Simulation summary

HISS+SOC gives Sr5CaAs4P2 in Amm2 a hole mass (harmonic mean over directions) of 0.538 m_e and an energy of mixing from Ca3As2P and Sr3As2P in the P-62m structure of 4.712 meV/atom. DFT (PBEsol) gives monoclinic rubidium lanthanum bismuth selenide Rb$_{2}$LaBiSe$_{4}$ in No. 10 a hole mass (harmonic mean over directions) of 0.602 m_e, a shear modulus (Hill average) of 19.37 GPa, a Young's modulus (Hill average) of 49.05 GPa, a Poisson's ratio (Hill average) of 0.266, a longitudinal speed of sound in a polycrystal of 3.359 km/s and a transverse speed of sound in a polycrystal of 1.897 km/s. DFT (PBEsol) gives rhombohedral C$_{6}$MgN$_{6}$O$_{6}$Pb$_{2}$ in No. 148 (remark: doubtful: the cell isn't fully relaxed) a hole mass (harmonic mean over directions) of 1.965 m_e, a shear modulus (Hill average) of 31.01 GPa, a Young's modulus (Hill average) of 81.02 GPa, an elastic constant C11 of 191.9 GPa and an elastic constant C12 of 55.57 GPa. GFN1-xTB (tight binding) gives tetragonal C$_{4}$Si$_{3}$Zr in No. 115 (remark: doubtful) a hole mass (harmonic mean over directions) of 1.485 m_e. DFT (PBEsol) gives monoclinic AlCa$_{2}$GaO$_{10}$Ta$_{2}$ in No. 5 a hole mass (harmonic mean over directions) of 2.330 m_e and a highest zone-centre vibration of the computed cell of 909.6 cm⁻¹. hybrid DFT (HSE06) predicts that trigonal Cd$_{2}$HgS$_{2}$Te in No. 156 (remark: doubtful: the gap is so narrow that the bands may be inverted) has a hole mass (harmonic mean over directions) of 0.161 m_e. DFT (LDA) predicts that monoclinic cesium potassium bismuth oxide CsKBi$_{2}$O$_{4}$ in No. 5 has a hole mass (harmonic mean over directions) of 1.533 m_e. DFT (r2SCAN) predicts that orthorhombic ClI$_{2}$Rb$_{3}$ in No. 63 has a hole mass (harmonic mean over directions) of 1.471 m_e, a highest zone-centre vibration of the computed cell of 104.8 cm⁻¹ and an energy of mixing from RbI and RbCl in the P63/mmc structure of 21.00 meV/atom. DFT (PBEsol) predicts that orthorhombic magnesium cadmium zinc selenide Mg$_{2}$CdZn$_{2}$Se$_{5}$ in No. 44 has a hole mass (harmonic mean over directions) of 0.352 m_e, a shear modulus (Hill average) of 18.87 GPa, a Young's modulus (Hill average) of 50.76 GPa, a Poisson's ratio (Hill average) of 0.345 and a longitudinal speed of sound in a polycrystal of 4.177 km/s. BEEF-vdW predicts that trigonal Al$_{4}$AsSb$_{3}$ in No. 156 has a hole mass (harmonic mean over directions) of 0.192 m_e, a shear modulus (Hill average) of 29.89 GPa, a Young's modulus (Hill average) of 75.06 GPa, an elastic constant C11 of 94.31 GPa and an elastic constant C12 of 33.21 GPa. r2SCAN+D4 predicts that monoclinic Bi$_{2}$BrISe$_{2}$ in No. 6 has a hole mass (harmonic mean over directions) of 2.246 m_e. DFT (PBEsol) gives rhombohedral BGa$_{3}$P$_{4}$ in No. 160 a hole mass (harmonic mean over directions) of 0.230 m_e, a shear modulus (Hill average) of 60.23 GPa, a Young's modulus (Hill average) of 149.4 GPa, an elastic constant C11 of 174.1 GPa and an elastic constant C12 of 54.80 GPa. DFT (LDA) gives trigonal cadmium zinc telluride CdZn$_{2}$Te$_{3}$ in No. 157 a hole mass (harmonic mean over directions) of 0.201 m_e. DFT (LDA) predicts that trigonal indium gallium phosphide In$_{5}$GaP$_{6}$ in No. 156 (remark: doubtful: the gap is so narrow that the bands may be inverted) has a hole mass (harmonic mean over directions) of 0.089 m_e. DFT (LDA) gives cubic lithium tantalum osmium silicide LiTaOsSi in No. 216 a hole mass (harmonic mean over directions) of 0.484 m_e. rVV10 gives monoclinic indium aluminum selenide In$_{3}$AlSe$_{6}$ in No. 8 a hole mass (harmonic mean over directions) of 0.824 m_e.